First-principles data

* Sc4CSe3 in Cmmm: DFT-r2SCAN formation energy -1.64 eV per atom
* (100) orthorhombic MgGaNO surface in Pca21, No. 29, film 8.4 angstroms in thickness: DFT (LDA) electron affinity 3.72 eV
* orthorhombic MgAs2 in Pna21, No. 33: DFT-r2SCAN bulk modulus 48 GPa
* rhombohedral Mg2Ni3As in R-3m, No. 166: DFT-r2SCAN lattice constant a 4.997 Å, lattice constant c 11.18 Å
* monoclinic Sr2IrGaO6 in C2/m, No. 12: DFT-r2SCAN net magnetic moment 0.20 μB per atom
* orthorhombic PtCu3 in Fmmm, No. 69: DFT-PBEsol bulk modulus 198 GPa
* MnFe2Al in I4/mmm, Sn substituting for Al, 1 in 8: DFT-PBEsol lattice constant a 3.980 Å, lattice constant c 5.648 Å, mean distance from the doped site to its 8 nearest neighbours 2.508 Å, change in volume per atom 2.095 %
* (110) cubic TaNbWRu surface in F-43m, No. 216, film 6.7 angstroms in thickness: WC work function 4.35 eV
* tetragonal gallium(III) arsenide (GaAs) in P42/mnm, No. 136, (100) surface plane, film 6.9 angstroms in thickness: DFT-HSE06 calculated band gap 1.48 eV [expt.: bulk GaAs (phase not stated): band gap = 1.43 eV (E0 gap)]
* purple plague (AuAl2) in Fm-3m, No. 225, Zr incorporated on the Al sublattice, 1 out of 32: PET-OMat-S (machine-learned potential) substitution energy 0.53 eV
* TaRhGe in Pnma: DFT-r2SCAN volume 15.3 Å³ per atom
* (010) monoclinic Ga2Ge2O7 surface in C2/m, No. 12, film 8.5 angstroms in thickness: HSE12 calculated band gap 5.19 eV